First-principles data

| Compound | Space group | System | Theory | Isotropic ¹³C hyperfine coupling a [MHz] | Axial ¹³C hyperfine coupling b (A∥ = a + 2b) [MHz] | Net spin on the atom (in its Voronoi cell) [electrons] | Net s spin on the atom (in its PAW sphere) [electrons] | Net p spin on the atom (in its PAW sphere) [electrons] |
|---|---|---|---|---|---|---|---|---|
| 4H-silicon carbide | P6_3mc | complex formed by Ga incorporated on the Si sublattice and Ga incorporated on the Si sublattice, 4H polytype, charge -1, spin 1/2, on the hexagonal site of Si and the hexagonal site of Si, about Cs symmetry, nucleus: C with 4 Si at 1.88 to 1.89 Å, 6.15 Å from the atom with the most spin, mean of 2 alike | HSE06 | 4.72 | 2.45 | 0.022 | 0.001 | 0.013 |